With PET-OMat-S (machine-learned potential), we obtain for monoclinic TaSnSe$_{4}$ [P2/m] (remark: doubtful: it includes the strain energy of another functional's geometry) an E$_{form}$ of -0.5 eV per atom.